Relaxed structures from a DFT study of interstitial H near the interface of amorphous La2O3 on amorphous HfO2

They can include metastable forms and reference structures, such as a clean host or a free molecule. Learned potentials proposed many of the starting structures, and made any amorphous part.

A periodic cell (HHf40La36O134, charge -1), relaxed in r2SCAN:
211
Lattice="11 0 0 0 11 0 0 0 24.8596" pbc="T T T"
La 1.965 9.159 0.091
La 1.214 4.673 0.306
O 4.429 6.123 0.323
Hf 9.659 7.099 0.347
O 8.254 2.114 0.377
O 0.576 7.352 0.858
La 7.588 10.522 0.891
O 0.695 10.808 0.895
La 4.354 1.904 1.117
O 8.862 8.511 1.447
O 0.294 3.011 1.505
La 7.589 4.325 1.476
O 5.901 8.55 1.582
O 9.49 5.628 1.74
O 2.892 8.541 2.055
O 6.004 0.573 2.26
O 3.709 3.78 2.37
La 4.04 5.986 2.849
La 0.749 0.79 2.985
O 6.38 5.693 3.047
O 3.246 0.815 3.143
La 4.56 9.765 3.238
La 0.784 7.966 3.319
O 9.499 0.138 3.428
La 7.697 7.69 3.421
O 8.167 3.447 3.549
La 10.596 4.27 3.695
O 1.579 5.876 3.769
La 7.557 1.201 4.014
La 3.458 2.766 4.543
O 9.738 7.834 4.466
O 6.63 9.423 4.499
O 1.109 10.009 4.485
O 0.969 2.579 4.554
O 4.28 4.925 5.038
O 3.897 8.182 4.983
O 5.765 2.246 5.252
La 6.608 4.496 5.31
La 9.872 10.068 5.702
O 7.331 6.662 5.813
O 10.009 4.371 5.879
O 8.478 0.908 6.201
La 2.662 10.489 6.242
La 2.615 6.42 6.296
O 0.685 7.686 6.518
La 9.615 6.573 6.633
La 5.696 8.244 6.569
O 2.825 1.936 6.751
La 0.491 2.629 6.933
O 5.08 10.497 7.09
O 0.556 10.924 7.182
La 6.575 1.248 7.436
O 1.69 4.577 7.615
O 9.123 8.818 7.682
O 6.453 3.599 7.844
O 4.367 5.915 7.834
O 3.083 8.759 7.841
La 3.931 3.543 8.239
La 0.662 8.885 8.545
O 9.619 5.977 8.932
O 5.927 8.181 9.071
O 0.468 2.468 9.374
La 4.39 10.072 9.384
O 7.424 0.202 9.523
O 4.545 1.458 9.504
La 7.648 4.861 9.533
La 8.066 8.894 9.762
La 0.624 5.021 9.861
La 4.003 6.715 9.922
O 1.713 7.175 9.987
O 2.094 10.42 9.987
La 9.704 0.97 10.159
O 2.953 4.226 10.302
O 10.266 9.626 10.407
O 8.768 3.197 10.513
La 2.146 1.503 10.778
O 5.894 4.187 11.121
La 6.269 1.888 11.284
O 3.959 8.692 11.505
O 7.834 6.089 11.659
La 1.35 8.926 11.782
O 8.397 1.123 12.184
O 0.073 1.34 12.166
O 4 1.864 12.313
O 0.906 4.575 12.299
O 4.514 6.007 12.273
O 10.787 7.129 12.278
O 7.61 9.532 12.321
La 3.274 4.059 12.66
La 9.612 3.196 12.835
Hf 6.441 5.261 12.832
O 2.203 0.034 12.95
La 8.703 7.722 13.173
O 7.218 3.372 13.317
Hf 4.294 7.803 13.263
O 2.292 7.362 13.369
O 6.051 0.823 13.603
Hf 0.743 6.096 13.657
O 6.242 7.244 13.672
Hf 8.012 10.922 13.671
Hf 3.932 0.537 13.936
Hf 0.512 0.599 14.067
O 9.796 9.895 14.142
H 1.056 9.631 14.34
O 4.345 9.567 14.334
O 9.673 1.544 14.549
O 5.251 4.526 14.534
O 1.436 2.299 14.566
O 10.613 4.516 14.676
O 7.946 5.837 14.671
O 2.326 5.086 14.798
O 4.298 2.146 15.025
Hf 6.351 2.52 14.958
O 10.438 7.155 14.982
O 4.397 7.181 15.407
O 7.409 9.011 15.351
O 7.52 0.829 15.68
Hf 10.889 8.964 15.682
Hf 6.637 7.173 15.774
O 2.838 0.166 15.915
Hf 1.142 3.693 15.915
O 8.111 3.457 16.037
Hf 4.019 5.19 15.999
Hf 9.308 5.307 16.113
O 0.109 0.123 16.182
Hf 3.947 9.182 16.312
O 1.93 8.773 16.356
O 5.163 10.993 16.549
Hf 9.341 1.4 16.629
O 2.986 3.584 16.819
O 5.65 2.801 16.928
O 0.318 5.572 16.926
O 8.348 6.896 17.021
Hf 6.917 10.18 16.992
Hf 3.881 1.669 17.075
O 10.794 2.822 17.181
O 5.764 5.506 17.227
O 5.714 8.387 17.253
O 8.841 10.578 17.51
O 3.214 6.338 17.613
Hf 1.546 10.486 17.62
O 10.914 9.008 17.723
Hf 7.148 3.666 17.924
O 1.996 1.43 18.132
O 8.877 4.762 18.12
O 8.091 1.935 18.244
O 3.426 9.948 18.284
Hf 1.302 6.311 18.452
Hf 4.754 6.223 18.954
O 6.214 10.267 18.971
O 4.602 1.593 19.146
O 1.437 4.44 19.063
Hf 8.786 6.466 19.134
O 8.428 8.472 19.115
Hf 0.561 2.542 19.212
O 10.199 0.991 19.276
Hf 9.851 9.947 19.25
O 6.791 6.438 19.61
O 0.977 10.279 19.596
O 10.76 6.916 19.653
O 4.376 4.502 19.827
O 6.991 3.382 19.903
Hf 4.437 10.693 19.901
O 4.759 7.872 20.132
Hf 6.655 8.586 20.098
O 2.676 6.566 20.167
Hf 8.448 1.806 20.367
O 9.948 3.262 20.351
Hf 5.227 2.762 20.774
O 8.444 10.697 20.759
O 1.725 2.575 20.886
Hf 2.44 4.615 20.939
O 10.315 9.058 21.228
O 3.139 9.585 21.208
O 9.023 5.793 21.297
O 5.718 9.916 21.381
O 0.617 5.181 21.503
Hf 1.195 9.889 21.494
O 4.09 0.991 21.649
O 6.687 1.63 21.651
O 7.543 7.897 21.755
Hf 10.76 6.99 21.933
Hf 3.584 7.589 21.873
O 3.755 3.437 22.071
Hf 10.085 4.008 22.291
O 6.116 4.192 22.33
O 9.07 2.156 22.435
O 1.5 8.056 22.446
Hf 7.339 5.901 22.512
Hf 8.53 9.531 22.5
O 1.068 0.388 22.713
O 2.957 5.771 22.669
O 5.355 6.628 22.708
Hf 2.477 1.944 22.838
Hf 4.98 10.659 23.104
O 0.64 3.095 23.37
O 9.654 8.039 23.365
Hf 7.236 2.523 23.493
O 8.378 4.352 23.464
Hf 4.521 4.716 23.653
O 10.591 5.713 23.673
O 4.101 8.771 23.665
O 6.682 9.39 23.814
O 9.062 10.697 23.938
O 3.349 0.511 24.14
O 6.03 0.939 24.193
O 3.065 3.327 24.393
O 7.41 6.595 24.459
La 10.456 1.402 24.574
Hf 5.677 7.709 24.662
O 5.844 3.579 24.804

A periodic cell (HHf40La36O134, charge -1), relaxed in r2SCAN:
211
Lattice="11 0 0 0 11 0 0 0 24.8596" pbc="T T T"
La 1.964 9.171 0.063
La 1.219 4.704 0.3
O 4.431 6.166 0.292
Hf 9.67 7.12 0.335
O 8.274 2.173 0.37
O 0.59 7.361 0.86
La 7.604 10.552 0.905
O 0.711 10.831 0.865
La 4.363 1.944 1.089
O 8.867 8.525 1.441
O 0.312 3.03 1.499
La 7.585 4.356 1.465
O 5.905 8.567 1.576
O 9.496 5.641 1.726
O 2.887 8.568 2.045
O 6.002 0.597 2.259
O 3.724 3.8 2.364
La 4.04 6.003 2.839
La 0.752 0.787 2.964
O 6.376 5.71 3.05
O 3.241 0.833 3.125
La 4.554 9.784 3.221
La 0.798 7.958 3.319
O 9.484 0.147 3.398
La 7.698 7.703 3.406
O 8.153 3.466 3.544
La 10.597 4.269 3.682
O 1.575 5.858 3.749
La 7.56 1.223 4.009
O 0.964 2.573 4.541
La 3.451 2.769 4.533
O 9.735 7.834 4.458
O 6.612 9.415 4.506
O 1.096 10.013 4.474
O 4.279 4.942 5.032
O 3.87 8.191 4.982
O 5.758 2.251 5.259
La 6.596 4.499 5.297
La 9.868 10.061 5.69
O 7.321 6.654 5.809
O 10.003 4.358 5.875
O 8.476 0.904 6.191
La 2.646 10.448 6.237
La 2.61 6.383 6.328
O 0.68 7.656 6.502
La 5.681 8.23 6.545
La 9.606 6.556 6.621
O 2.821 1.907 6.732
La 0.483 2.603 6.919
O 5.06 10.455 7.116
O 0.559 10.858 7.189
La 6.561 1.219 7.422
O 1.665 4.53 7.635
O 9.094 8.816 7.646
O 3.059 8.694 7.841
O 6.468 3.532 7.921
O 4.323 5.824 7.884
La 3.886 3.477 8.281
La 0.644 8.816 8.552
O 9.618 6.025 8.938
O 5.905 8.13 9.081
O 0.508 2.366 9.341
La 4.349 9.974 9.39
O 7.422 0.227 9.518
O 4.483 1.371 9.542
La 7.711 4.806 9.558
La 8.047 8.909 9.701
La 0.563 4.931 9.924
La 3.975 6.618 9.975
O 1.697 7.085 10.009
O 2.076 10.316 10.021
La 9.712 0.961 10.198
O 2.892 4.089 10.363
O 10.234 9.582 10.397
O 9.109 3.351 10.529
La 2.102 1.417 10.78
O 5.899 4.096 11.112
La 6.143 1.784 11.298
O 3.925 8.587 11.564
O 7.819 5.986 11.7
La 1.312 8.845 11.797
O 8.351 1.171 12.124
O 0.086 1.269 12.23
O 4.442 5.894 12.327
O 10.794 7.08 12.344
O 7.632 9.547 12.311
O 3.875 1.669 12.363
O 0.911 4.611 12.407
La 3.16 3.936 12.77
Hf 6.384 5.151 12.82
La 9.665 3.183 12.883
La 8.668 7.678 13.09
O 2.06 10.742 13.192
O 7.21 3.309 13.34
Hf 4.243 7.695 13.327
O 2.245 7.414 13.539
O 6.021 0.767 13.595
Hf 8.035 10.975 13.631
O 6.238 7.188 13.668
Hf 0.722 6.136 13.813
Hf 3.878 0.371 13.996
O 9.831 9.914 14.11
Hf 0.424 0.48 14.234
O 4.399 9.429 14.416
O 9.575 1.497 14.533
O 5.217 4.376 14.464
O 1.323 2.254 14.608
O 10.595 4.52 14.723
O 7.888 5.805 14.821
Hf 6.284 2.466 14.949
O 2.384 5 14.878
O 10.257 7.153 14.974
O 4.198 1.994 15.068
O 7.651 8.94 15.418
O 4.464 7.054 15.479
H 0.747 9.272 15.517
O 7.476 0.786 15.669
Hf 6.581 7.113 15.737
O 2.723 10.903 15.873
Hf 1.131 3.667 15.962
Hf 9.858 8.884 16.024
O 8.055 3.348 16.064
Hf 4.128 4.869 16.122
Hf 9.382 5.381 16.148
O 10.959 0.299 16.321
Hf 3.981 9.082 16.42
O 5.137 10.98 16.468
Hf 9.267 1.481 16.661
O 5.452 3.022 16.864
O 2.916 3.412 16.869
O 0.404 5.684 16.875
O 8.726 7.158 17.047
Hf 6.872 10.226 17.009
Hf 3.767 1.503 17.166
O 10.648 2.983 17.185
O 5.943 5.565 17.202
O 5.77 8.421 17.235
O 2.321 8.331 17.299
Hf 1.425 10.305 17.444
O 8.857 10.445 17.407
O 3.351 5.991 17.64
O 10.852 8.917 17.767
Hf 7.096 3.664 17.883
O 1.844 1.385 18.021
O 8.746 4.868 18.067
O 7.891 1.825 18.222
O 3.483 10.361 18.234
Hf 1.441 6.603 18.29
O 1.435 4.503 19.006
Hf 4.849 6.256 18.952
O 6.256 10.31 18.964
O 4.634 1.693 19.136
Hf 0.584 2.619 19.145
O 10.104 1.073 19.165
Hf 8.899 6.533 19.16
O 8.475 8.516 19.209
Hf 9.854 10.033 19.296
O 0.934 10.316 19.517
O 6.862 6.513 19.641
O 10.865 6.941 19.654
O 4.476 4.562 19.838
O 7.039 3.436 19.89
Hf 4.478 10.788 19.916
O 2.73 6.636 20.093
O 4.791 7.948 20.066
Hf 6.694 8.631 20.144
O 9.946 3.314 20.321
Hf 8.45 1.867 20.351
O 1.728 2.603 20.833
Hf 5.263 2.836 20.787
Hf 2.436 4.673 20.814
O 8.476 10.751 20.785
O 3.165 9.645 21.134
O 10.345 9.112 21.224
O 9.072 5.864 21.292
Hf 1.231 9.946 21.422
O 5.745 9.958 21.397
O 0.659 5.209 21.512
O 4.122 1.052 21.643
O 6.707 1.675 21.648
Hf 3.614 7.642 21.825
O 7.577 7.952 21.806
Hf 10.824 7.024 21.919
O 3.734 3.501 22.02
Hf 10.109 4.044 22.266
O 6.121 4.235 22.313
O 9.093 2.194 22.423
O 1.546 8.122 22.402
Hf 7.36 5.943 22.486
Hf 8.589 9.569 22.52
O 2.992 5.844 22.599
O 1.088 0.43 22.657
O 5.385 6.687 22.676
Hf 2.48 2.007 22.795
Hf 5.002 10.711 23.112
O 0.653 3.126 23.354
O 8.394 4.395 23.425
O 9.739 8.1 23.373
Hf 7.256 2.567 23.488
Hf 4.512 4.771 23.609
O 4.115 8.821 23.64
O 10.611 5.745 23.664
O 6.698 9.439 23.832
O 9.073 10.744 23.963
O 3.358 0.571 24.114
O 6.051 0.987 24.201
O 3.078 3.386 24.364
O 7.432 6.634 24.437
La 10.477 1.442 24.559
Hf 5.692 7.75 24.639
O 5.854 3.629 24.776

A periodic cell (HHf40La36O134, charge +1), relaxed in r2SCAN:
211
Lattice="11 0 0 0 11 0 0 0 24.8596" pbc="T T T"
La 1.986 9.177 0.087
La 1.241 4.694 0.301
O 4.46 6.148 0.294
Hf 9.678 7.121 0.348
O 8.281 2.156 0.355
O 0.599 7.362 0.849
La 7.609 10.554 0.905
O 0.728 10.837 0.886
La 4.363 1.936 1.113
O 8.884 8.531 1.445
O 0.318 3.039 1.489
La 7.59 4.362 1.469
O 5.92 8.587 1.562
O 9.504 5.645 1.727
O 2.908 8.553 2.053
O 6.014 0.612 2.252
O 3.7 3.823 2.352
La 4.039 6.027 2.835
La 0.753 0.825 2.977
O 6.38 5.733 3.042
O 3.25 0.854 3.139
La 4.563 9.803 3.227
La 0.782 8.008 3.307
O 9.489 0.166 3.406
La 7.701 7.729 3.42
O 8.166 3.485 3.535
La 10.6 4.317 3.672
O 1.581 5.926 3.781
La 7.559 1.245 4.01
O 0.964 2.621 4.541
La 3.452 2.812 4.53
O 9.74 7.87 4.469
O 6.616 9.451 4.501
O 1.103 10.052 4.487
O 4.277 4.969 5.04
O 3.882 8.251 5.001
O 5.758 2.284 5.254
La 6.612 4.539 5.282
La 9.877 10.113 5.687
O 7.324 6.702 5.816
O 9.997 4.418 5.858
O 8.483 0.955 6.202
La 2.665 10.546 6.231
La 2.597 6.469 6.281
O 0.671 7.727 6.535
La 9.606 6.61 6.626
La 5.684 8.282 6.553
O 2.81 2.002 6.765
La 0.455 2.7 6.901
O 5.091 10.529 7.119
O 0.561 10.963 7.197
La 6.566 1.295 7.415
O 1.66 4.641 7.624
O 9.11 8.871 7.664
O 6.437 3.652 7.84
O 4.338 5.969 7.852
O 3.063 8.833 7.851
La 3.933 3.61 8.19
La 0.667 8.936 8.531
O 9.576 6.012 8.952
O 5.902 8.186 9.119
O 0.351 2.554 9.345
La 4.383 10.098 9.389
O 7.381 0.242 9.54
O 4.532 1.505 9.493
La 7.613 4.888 9.509
La 8.05 8.954 9.69
La 0.628 5.096 9.855
La 4.01 6.738 9.95
O 1.732 7.205 9.994
O 2.088 10.46 10.012
La 9.677 1.001 10.145
O 2.892 4.142 10.304
O 10.238 9.651 10.42
O 8.608 3.155 10.502
La 2.123 1.612 10.575
O 5.794 4.238 11.127
La 6.242 1.905 11.25
O 3.911 8.702 11.563
O 7.907 5.93 11.758
La 1.316 8.964 11.758
O 8.412 1.144 12.181
O 0.118 1.433 12.159
O 3.816 1.715 12.299
O 10.832 7.15 12.292
O 7.598 9.533 12.33
O 0.947 4.69 12.354
O 4.396 6.027 12.359
La 3.191 4 12.696
La 9.559 3.288 12.784
Hf 6.358 5.246 12.82
La 8.718 7.698 13.056
O 7.186 3.385 13.305
Hf 4.25 7.829 13.312
O 2.029 10.727 13.298
O 6.035 0.859 13.57
O 2.226 7.601 13.637
Hf 7.993 10.944 13.63
Hf 0.755 6.199 13.748
O 6.252 7.278 13.658
Hf 3.85 0.501 13.94
Hf 0.391 0.666 14.057
O 9.892 9.95 14.108
O 4.496 9.597 14.394
O 9.63 1.668 14.548
O 5.249 4.497 14.507
O 1.444 2.305 14.57
O 10.603 4.588 14.665
O 2.377 5.12 14.82
O 7.925 5.883 14.784
Hf 6.326 2.522 14.933
O 4.262 2.11 15.015
O 10.372 7.274 14.989
O 7.717 9.026 15.402
O 4.485 7.18 15.456
H 1.902 8.283 15.461
O 7.52 0.824 15.65
Hf 6.622 7.185 15.726
Hf 1.136 3.73 15.887
O 2.853 0.098 15.956
O 8.111 3.414 16.048
Hf 9.778 8.944 16.034
Hf 4.091 5.1 16.05
Hf 9.378 5.421 16.118
O 0.039 0.108 16.151
O 2.104 8.596 16.365
Hf 4.082 9.243 16.364
O 5.176 0.112 16.625
Hf 9.336 1.483 16.621
O 2.933 3.584 16.833
O 5.519 3.022 16.876
O 0.382 5.622 16.885
O 8.705 7.199 17
Hf 3.819 1.696 17.096
Hf 6.912 10.327 17.077
O 10.765 2.899 17.158
O 5.893 5.637 17.188
O 5.86 8.527 17.17
O 8.914 10.465 17.404
Hf 1.488 10.437 17.486
O 3.299 6.276 17.618
O 10.943 8.967 17.715
Hf 7.137 3.669 17.872
O 8.782 4.896 18.048
O 1.937 1.39 18.063
O 7.944 1.826 18.168
O 3.4 9.9 18.27
Hf 1.368 6.338 18.429
O 1.445 4.459 19.038
Hf 4.811 6.229 18.98
O 6.259 10.316 19.001
O 10.142 1.032 19.131
O 4.58 1.602 19.111
Hf 0.576 2.557 19.184
Hf 8.864 6.52 19.191
O 8.481 8.511 19.18
Hf 9.901 9.988 19.308
O 6.838 6.492 19.61
O 0.975 10.334 19.554
O 10.839 6.933 19.652
O 4.423 4.495 19.796
O 7.023 3.38 19.861
Hf 4.426 10.691 19.89
O 2.74 6.568 20.14
O 4.789 7.914 20.09
Hf 6.693 8.609 20.14
O 9.953 3.277 20.3
Hf 8.444 1.828 20.356
O 1.735 2.582 20.846
Hf 5.248 2.766 20.759
O 8.502 10.73 20.768
Hf 2.462 4.626 20.916
O 10.359 9.081 21.22
O 3.158 9.586 21.165
O 9.061 5.832 21.273
O 5.721 9.932 21.374
O 0.646 5.189 21.485
Hf 1.233 9.913 21.463
O 4.101 0.997 21.613
O 6.702 1.637 21.632
O 7.582 7.922 21.777
Hf 3.62 7.607 21.868
O 3.771 3.445 22.041
Hf 10.819 7.005 21.954
Hf 10.114 4.019 22.266
O 6.135 4.206 22.299
O 9.087 2.175 22.391
O 1.543 8.081 22.433
Hf 7.364 5.915 22.499
Hf 8.576 9.555 22.53
O 2.984 5.789 22.638
O 1.092 0.402 22.685
O 5.383 6.651 22.675
Hf 2.494 1.961 22.823
Hf 5.011 10.69 23.102
O 0.663 3.109 23.342
O 8.408 4.372 23.425
O 9.714 8.079 23.369
Hf 7.258 2.545 23.486
Hf 4.542 4.734 23.634
O 4.13 8.797 23.645
O 10.614 5.731 23.651
O 6.72 9.423 23.802
O 9.088 10.732 23.954
O 3.374 0.542 24.116
O 6.056 0.969 24.187
O 3.087 3.353 24.369
O 7.439 6.616 24.438
La 10.484 1.432 24.576
Hf 5.707 7.738 24.65
O 5.867 3.604 24.779

A periodic cell (HHf40La36O134, charge +1), relaxed in r2SCAN:
211
Lattice="11 0 0 0 11 0 0 0 24.8596" pbc="T T T"
La 1.983 9.148 0.095
La 1.235 4.668 0.309
O 4.453 6.123 0.31
O 8.285 2.13 0.368
Hf 9.677 7.092 0.356
O 0.599 7.332 0.86
La 7.612 10.526 0.916
O 0.722 10.804 0.897
La 4.367 1.911 1.119
O 0.322 3.007 1.505
La 7.59 4.332 1.479
O 8.887 8.499 1.463
O 5.919 8.552 1.585
O 9.509 5.611 1.735
O 2.901 8.529 2.068
O 6.013 0.579 2.267
O 3.716 3.789 2.374
La 4.04 5.996 2.848
La 0.752 0.79 2.987
O 6.381 5.702 3.06
O 3.247 0.822 3.156
La 4.561 9.771 3.239
La 0.777 7.973 3.314
O 9.489 0.132 3.431
La 7.7 7.7 3.434
O 8.163 3.452 3.548
La 10.6 4.28 3.682
O 1.58 5.891 3.791
La 7.558 1.212 4.025
La 3.45 2.779 4.543
O 9.738 7.834 4.49
O 6.612 9.415 4.525
O 1.1 10.016 4.504
O 0.962 2.585 4.559
O 3.884 8.212 5.017
O 4.275 4.936 5.062
O 5.756 2.248 5.275
La 6.61 4.506 5.293
La 9.875 10.079 5.701
O 7.319 6.667 5.839
O 9.997 4.383 5.873
O 8.48 0.921 6.221
La 2.66 10.519 6.243
La 2.597 6.431 6.299
La 9.601 6.57 6.645
O 0.667 7.677 6.558
La 5.679 8.246 6.565
O 2.806 1.97 6.784
La 0.449 2.667 6.918
O 5.096 10.489 7.149
O 0.56 10.925 7.216
La 6.565 1.262 7.434
O 1.654 4.603 7.652
O 9.115 8.836 7.688
O 6.431 3.621 7.86
O 4.319 5.933 7.886
O 3.051 8.811 7.859
La 3.93 3.573 8.208
La 0.664 8.892 8.544
O 9.578 5.965 8.978
O 5.892 8.14 9.163
O 0.34 2.52 9.371
La 4.374 10.054 9.403
O 4.533 1.463 9.508
La 7.614 4.842 9.53
O 7.374 0.198 9.561
La 8.039 8.929 9.703
La 0.636 5.059 9.877
La 4.005 6.678 9.996
O 1.735 7.17 10.02
O 2.078 10.422 10.033
La 9.682 0.956 10.167
O 2.887 4.092 10.335
O 8.567 3.079 10.503
O 10.245 9.586 10.462
La 2.126 1.583 10.596
O 5.784 4.231 11.148
La 6.242 1.862 11.266
O 3.884 8.636 11.608
O 7.973 5.813 11.818
La 1.304 8.963 11.775
O 8.411 1.089 12.2
O 0.116 1.387 12.174
O 3.824 1.664 12.311
O 7.604 9.474 12.338
O 0.953 4.656 12.398
O 4.348 5.988 12.428
O 10.916 7.12 12.353
La 9.543 3.236 12.799
La 3.195 3.925 12.756
Hf 6.367 5.192 12.848
La 8.751 7.642 13.05
O 7.175 3.323 13.316
Hf 4.351 7.8 13.347
O 2.032 10.7 13.303
O 6.035 0.803 13.586
O 6.293 7.254 13.631
Hf 7.992 10.884 13.646
Hf 0.735 6.099 13.825
O 2.214 7.679 13.877
Hf 3.856 0.456 13.97
Hf 0.4 0.635 14.09
O 9.899 9.904 14.111
O 4.505 9.556 14.419
O 5.255 4.45 14.507
O 9.642 1.635 14.567
O 1.439 2.29 14.576
O 10.586 4.543 14.675
O 2.38 5.088 14.839
O 7.902 5.83 14.798
H 2.126 8.056 14.805
O 4.255 2.091 15.014
Hf 6.322 2.465 14.954
O 10.326 7.209 14.998
O 4.523 7.12 15.449
O 7.71 8.995 15.402
O 7.535 0.785 15.656
Hf 6.639 7.16 15.76
O 2.854 0.085 15.941
Hf 1.14 3.684 15.93
Hf 9.778 8.906 16.038
O 8.1 3.378 16.063
Hf 4.132 5.022 16.087
Hf 9.355 5.373 16.134
O 0.027 0.058 16.167
O 2.14 8.621 16.44
Hf 4.033 9.199 16.394
O 5.191 0.112 16.609
Hf 9.333 1.436 16.646
O 2.932 3.537 16.847
O 5.494 3.027 16.877
O 0.379 5.592 16.87
O 8.665 7.154 17.005
Hf 3.807 1.635 17.125
Hf 6.892 10.287 17.086
O 10.745 2.875 17.167
O 5.911 5.604 17.207
O 5.85 8.482 17.21
O 8.901 10.42 17.413
Hf 1.495 10.33 17.469
O 3.315 6.223 17.613
O 10.914 8.897 17.72
Hf 7.128 3.636 17.887
O 1.927 1.364 18.057
O 8.777 4.858 18.066
O 7.932 1.792 18.182
O 3.458 10.009 18.297
Hf 1.371 6.341 18.402
O 1.441 4.448 19.027
Hf 4.816 6.222 18.988
O 6.277 10.305 19.018
O 10.148 1.001 19.125
O 4.603 1.614 19.134
Hf 0.593 2.523 19.181
Hf 8.863 6.484 19.211
O 8.485 8.473 19.198
Hf 9.901 9.954 19.309
O 0.976 10.263 19.542
O 6.837 6.468 19.635
O 10.843 6.895 19.654
O 4.435 4.49 19.807
O 7.04 3.368 19.878
Hf 4.456 10.709 19.92
O 2.737 6.561 20.127
O 4.791 7.901 20.107
Hf 6.697 8.591 20.152
O 9.962 3.242 20.312
Hf 8.453 1.803 20.364
O 1.745 2.564 20.845
Hf 5.261 2.768 20.782
O 8.514 10.705 20.778
Hf 2.461 4.615 20.902
O 10.361 9.052 21.231
O 3.175 9.589 21.19
O 9.065 5.808 21.285
O 5.746 9.915 21.401
O 0.65 5.165 21.494
Hf 1.241 9.89 21.46
O 4.121 0.997 21.644
O 6.715 1.622 21.64
O 7.584 7.9 21.793
Hf 3.625 7.594 21.876
O 3.764 3.44 22.047
Hf 10.824 6.981 21.959
Hf 10.118 3.991 22.272
O 6.134 4.188 22.311
O 9.095 2.147 22.408
O 1.549 8.063 22.434
Hf 7.366 5.895 22.511
Hf 8.583 9.53 22.537
O 2.989 5.778 22.633
O 1.095 0.386 22.676
O 5.388 6.632 22.695
Hf 2.499 1.946 22.827
Hf 5.01 10.663 23.12
O 0.665 3.086 23.352
O 8.41 4.346 23.431
O 9.719 8.053 23.38
Hf 7.264 2.52 23.496
Hf 4.538 4.716 23.642
O 10.618 5.707 23.66
O 4.13 8.77 23.662
O 6.718 9.394 23.828
O 9.089 10.703 23.966
O 3.369 0.521 24.13
O 6.059 0.944 24.201
O 3.089 3.334 24.38
O 7.441 6.588 24.455
La 10.489 1.404 24.579
Hf 5.708 7.711 24.666
O 5.868 3.582 24.787
